At the mTASK level, a neutral N vacancy (site 8 of 8) in Sc4InGa3N8 [P3m1] (48-atom cell) shows a net spin moment of the cell of 1 μB and a largest spin moment on one atom of 0.138 μB. At the r²SCAN level, Cd substituting for Li in LiHFeAsO5 [P-1] (1 in 4) (remark: not the ground state) shows a net spin moment of the cell of 19 μB and a largest spin moment on one atom of 4.008 μB. According to r2SCAN+rVV10, In substituting for Ni in NiTl2OsO6 [Fm-3m] (1 in 4) (remark: not the ground state) has a net spin moment of the cell of 7 μB and a largest spin moment on one atom of 1.753 μB. According to HSE06+D3(BJ), Lu substituting for Hf in HfS3 [P21/m] (1 in 8) (remark: doubtful) has a net spin moment of the cell of 0.493 μB and a largest spin moment on one atom of 0.028 μB. According to r2SCAN+rVV10, Va_Li× (9-fold site) in Li14P2N6O3 [P-3] (25-site supercell) has a net spin moment of the cell of 1 μB and a largest spin moment on one atom of 0.155 μB. At the MS0 level, Cu_Zn (site 3 of 4) in MgZn2O3 [Amm2] (1 of 8 replaced) shows a net spin moment of the cell of 1 μB and a largest spin moment on one atom of 0.684 μB. At the AM05 level, B_Si in TiSiC2 [P3m1] (1 of 9 replaced) (remark: doubtful) shows a net spin moment of the cell of 0.000 μB and a largest spin moment on one atom of 0.000 μB. According to LDA, a neutral S vacancy (site 2 of 5) in Hf4TiS10 [P-3m1] (45-atom cell) has a net spin moment of the cell of 1.9 μB and a largest spin moment on one atom of 0.449 μB. At the HSEsol level, Mn_Fe in FeIr7 [I4/mmm] (1 of 4 replaced) (remark: doubtful) shows a net spin moment of the cell of 0.793 μB. At the LAK level, Se_Ga in zinc-blende GaP (12.5% Se doping) (remark: doubtful) shows a net spin moment of the cell of 0.312 μB and a largest spin moment on one atom of 0.080 μB. At the LDA level, Re substituting for Cu in stannite Cu2ZnGeSe4 [I-42m] (1 in 8) (remark: doubtful) shows a net spin moment of the cell of 0.385 μB and a largest spin moment on one atom of 0.173 μB. At the r²SCAN level, Li_Sb× in NaLi2Sb [Fm-3m] (32-site supercell) (remark: doubtful) shows a net spin moment of the cell of 2 μB and a largest spin moment on one atom of 0.320 μB. According to RS-DDH, Va_Cd× (next to 4 S) in ordered CdS0.8Se0.2 [I-4] (30-site supercell) (remark: doubtful) has a net spin moment of the cell of 2 μB. According to LDA, Se_Na× in NaAlSe2 [C2/m] (48-site supercell) has a net spin moment of the cell of 1.001 μB and a largest spin moment on one atom of 0.317 μB. At the mBJ level, Bi_Si in chalcopyrite-type ZnSiP2 (1 of 8 replaced) (remark: doubtful) shows a net spin moment of the cell of 0.110 μB and a largest spin moment on one atom of 0.012 μB. According to r2SCAN+rVV10, Ti_Y in YAg2Si2 [I4/mmm] (1 of 5 replaced) (remark: doubtful) has a net spin moment of the cell of 1.123 μB. According to PBEsol+D3(BJ), P_S (site 3 of 4) in RbSbS2 [P-1] (1 of 16 replaced) has a net spin moment of the cell of 1 μB and a largest spin moment on one atom of 0.213 μB. At the r²SCAN level, a neutral O interstitial in Ba2CuWO6 [I4/mmm] (30-atom cell) shows a net spin moment of the cell of 3 μB and a largest spin moment on one atom of 0.795 μB. According to r²SCAN, Va_O× (next to 2 Ta and 1 V) in VTaO4 [I41md] (36-site supercell) has a net spin moment of the cell of 14 μB and a largest spin moment on one atom of 1.842 μB. At the r2SCAN+D3(BJ)-ATM level, Be substituting for Mg (site 1 of 2) in Mg2MoInO6 [R3] (1 in 8) shows a net spin moment of the cell of 4 μB and a largest spin moment on one atom of 0.609 μB. According to LDA, Pt substituting for Ge in Fe3Ge [Fm-3m] (1 in 8) (remark: doubtful) has a net spin moment of the cell of 49.4 μB. At the LDA level, Ga_Cu in CuBC4N4 [P-43m] (1 of 4 replaced) shows a net spin moment of the cell of 2 μB and a largest spin moment on one atom of 0.228 μB. According to r²SCAN, Ge substituting for B (site 2 of 2) in FeB4O7 [Cmcm] (1 in 16) has a net spin moment of the cell of 15 μB and a largest spin moment on one atom of 3.369 μB. According to TM, Va_H× (site 2 of 2) in LiH3O2 [C2/m] (48-site supercell) has a net spin moment of the cell of 1 μB and a largest spin moment on one atom of 0.524 μB.